{"compound": "Mo self-diffusion along the coincidence interface of Mo(110) with two sheets of graphene", "system": "near-coincidence match of 16:22 surface cells, in-plane rotation 6.2°, misfit accommodated by straining graphene -0.1% and -2.6%", "method": "rev-vdW-DF2", "remark": "the same calculation in r2SCAN missed its lab check; an idealized interface", "vacancy formation energy Ev^f (Mo) [eV]": 0.71, "E_f(Mo_i) [eV]": 2.98}